Calculations on a single H substituting for one O in amorphous In–Al oxide of composition In:Al = 2:1 with DD-PBE0 (remark: a learned potential made the glass; not checked against measurements; some of its traps are shallow in r2SCAN, and may ionise in a larger cell; at some sites another trap is over 1 eV lower) yield a standard deviation over sites of the transition level (+1/-1) of 0.39 eV and a standard deviation over sites of the transition level (+1/-1, after any downhill hop at each charge) of 0.37 eV.
With HISS, we obtain for a single H substituting for one O in amorphous Ga–Sn oxide of composition Ga:Sn = 1:1 (remark: a learned potential made the glass; not checked against measurements; some of its traps are shallow in r2SCAN, and may ionise in a larger cell; at some sites another trap is over 1 eV lower) a standard deviation over sites of the transition level (+1/-1) of 0.41 eV and a standard deviation over sites of the transition level (+1/-1, after any downhill hop at each charge) of 0.55 eV.